DFT results

TiSe (Pnma), (110) surface, 9.0 Å film
functional: r2SCAN
density of states within about 0.2 eV of the Fermi energy: 0.763 states/eV per atom

ZrGa2-type Al2Ti, Al-site As (As_Al) (site 3 of 3), substitution level 1/24
functional: r2SCAN
energy of substitution: 0.11 eV

Sn3Pd8 (C2/m, #12)
functional: HLE17
density of states within about 0.4 eV of the Fermi energy: 0.360 states/eV per atom

Pt4Ti3Si4 (C2/m, #12), neutral native Pt interstitial (Pt_i), 33-atom supercell
functional: HSE06
density of states within about 0.4 eV of the Fermi energy: 0.351 states/eV per atom

Rb2MgHF3, (100) film, about 10 Å thick ({100} on the underlying tetragonal axes), with Tl for the outermost Rb
functional: WC
ionization energy: 4.97 eV

In3Rh3Nb3Li2Na (Imm2, #44)
functional: r2SCAN
remark: doubtful
conduction-band effective mass: 0.27 m0

VCu2 (I4/mmm), (100) surface, 8.8 Å film
functional: r2SCAN
work function φ: 4.31 eV

Sc6Ga2O (Fm-3m)
functional: SevenNet-0 (machine-learned potential)
G_VRH: 28.69 GPa
Young's modulus (Voigt–Reuss–Hill average): 79.42 GPa
stiffness matrix element C11: 134.6 GPa
stiffness matrix element C12: 104.1 GPa
stiffness matrix element C44: 43.73 GPa
ν_VRH: 0.384

ordered TiPtGe0.6Si0.4 (R3m, #160)
functional: PBEsol
G_VRH: 67.93 GPa
Young's modulus (Voigt–Reuss–Hill average): 180.1 GPa
stiffness matrix element C11: 276.2 GPa
stiffness matrix element C12: 127.3 GPa

MoOBr4 (I4, #79), O-site N (N_O), substitution level 1/5
functional: HSE06
remark: doubtful: it includes the strain energy of another functional's geometry
energy of substitution: 3.93 eV

ScYSe2 (P-3m1, #164), neutral Sc antisite on the Se site (Sc_Se), 36-atom supercell
functional: optB88-vdW
density of states within about 0.4 eV of the Fermi energy: 0.749 states/eV per atom

IrCo2AgAl4 (R-3m), (11-20) surface, 4.2 Å film
functional: HSE06
density of states within about 0.2 eV of the Fermi energy: 0.576 states/eV per atom

TiNiAl5 (R3m), Hf substituting for Ti, 1 in 4
functional: r²SCAN+SOC
energy of substitution: 0.33 eV

AlPd3 (I4/mcm, #140), Al-site Sn (Sn_Al), substitution level 1/8
functional: PBEsol
energy of substitution: 0.67 eV

Sr5Bi3O (Fmmm), Sn substituting for Bi (9-fold site), 1 in 12
functional: PBEsol
energy of substitution: 0.41 eV

Sr6SeTe5 (C2/m), Bi substituting for Te (site 1 of 3), 1 in 15
functional: WC
total spin magnetic moment of the cell: 0.993 μ_B
maximum atom-resolved spin moment: 0.515 μ_B